DFT results

4H-SiC, native carbon interstitial neighboring sulfur incorporated on the carbon sublattice (C$_\text{i}$–S$_\text{C}$), at the h site of C, total magnetic moment 0 μ_B for q = 0 and 1 μ_B for q = -1 by HISS (remark: it has rearranged away from the named sites; from an extrapolated curve; such barriers missed their lab check, and real ones can be far lower) → electron capture barrier from Marcus theory (initial charge state 0) 0.05 eV